At the r2SCAN+rVV10 level, SiO$_{2}$ on a Si(100) substrate, model with a dimer (remark: an idealized interface; not checked against measurements) shows an inverse interface capacitance 1/C$_{i}$ (ions frozen) of 5.6 m²/F and an interface contribution to EOT (frozen ions) of 1.9 angstrom.
At the r2SCAN+rVV10 level, monoclinic Nb$_{2}$O$_{5}$(100) on a single-layer MoS$_{2}$ substrate (remark: an idealized interface; this method failed its lab check) shows an inverse interface capacitance 1/C$_{i}$ (ions frozen) of 8.7 m²/F and an interface contribution to EOT (frozen ions) of 3.0 angstrom.
At the r2SCAN+rVV10 level, cubic ZrO$_{2}$(111) on a cubic CoSi$_{2}$(111) substrate (remark: an idealized interface; this method failed its lab check) shows an inverse interface capacitance 1/C$_{i}$ (ions frozen) of -1.1 m²/F and an interface contribution to EOT (frozen ions) of -0.4 angstrom.
According to r2SCAN+rVV10, P42/nmc ZrO2(001) on Fm-3m ZrN(100) (remark: carriers leaked into the film; an idealized interface; this method failed its lab check) has an inverse interface capacitance 1/C$_{i}$ (ions frozen) of -2.1 m²/F and an interface contribution to EOT (frozen ions) of -0.7 angstrom.
At the r2SCAN+rVV10 level, orthorhombic Si$_{2}$CN$_{4}$(100) on a cubic Ir(111) substrate (remark: an idealized interface; this method failed its lab check) shows an inverse interface capacitance 1/C$_{i}$ (ions frozen) of -3.9 m²/F and an interface contribution to EOT (frozen ions) of -1.3 angstrom.
According to r2SCAN+rVV10, tetragonal BaTiO$_{3}$(110) (distorted by relaxation) on a single-layer WS$_{2}$ substrate (remark: an idealized interface; this method failed its lab check) has an inverse interface capacitance 1/C$_{i}$ (ions frozen) of 11.9 m²/F and an interface contribution to EOT (frozen ions) of 4.1 angstrom.
At the r2SCAN+rVV10 level, X$_{1}$-La$_{2}$SiO$_{5}$(010) on a cubic Ir(111) substrate (remark: an idealized interface; this method failed its lab check) shows an inverse interface capacitance 1/C$_{i}$ (ions frozen) of 1.6 m²/F and an interface contribution to EOT (frozen ions) of 0.6 angstrom.
According to r2SCAN+rVV10, Pmc21 AlGaN2(010) on Im-3m Mo(100) (remark: an idealized interface; this method failed its lab check) has an inverse interface capacitance 1/C$_{i}$ (ions frozen) of -2.0 m²/F and an interface contribution to EOT (frozen ions) of -0.7 angstrom.
At the r2SCAN+rVV10 level, cubic BaF$_{2}$(111) on a cubic ZrN(100) substrate (remark: an idealized interface; this method failed its lab check) shows an inverse interface capacitance 1/C$_{i}$ (ions frozen) of -7.0 m²/F and an interface contribution to EOT (frozen ions) of -2.4 angstrom.
According to r2SCAN+rVV10, rock-salt MgO(100) on a bcc Nb(100) substrate (remark: an idealized interface; this method failed its lab check) has an inverse interface capacitance 1/C$_{i}$ (ions frozen) of -0.4 m²/F and an interface contribution to EOT (frozen ions) of -0.1 angstrom.
According to r2SCAN+rVV10, Pnma SrHfO3(001) on Im-3m Ta(110) (remark: an idealized interface; this method failed its lab check) has an inverse interface capacitance 1/C$_{i}$ (ions frozen) of -2.0 m²/F and an interface contribution to EOT (frozen ions) of -0.7 angstrom.
At the r2SCAN+rVV10 level, epitaxial SrTiO$_{3}$ on a Si(100) substrate, with 4 added O atoms (remark: an idealized interface; not checked against measurements) shows an inverse interface capacitance 1/C$_{i}$ (ions frozen) of 12.0 m²/F and an interface contribution to EOT (frozen ions) of 4.1 angstrom.